LAK on r2SCAN geometries predicts that an O atom (bonded to 3 In and 1 Zn; 2.65 Å from the defect) at an O vacancy holding one H (charge +1; as H on metal; the missing O was bonded to 3 In and 1 Ga; nearest metals In at 2.1 Å, In at 2.2 Å, Ga at 2.3 Å, In at 2.3 Å and Ga at 3.3 Å) in amorphous InGaZnO4 (a-InGaZnO4) (remark: such values missed their lab check; a learned potential made the glass) has a quadrupole coupling C_Q of ¹⁷O of 4.16 MHz.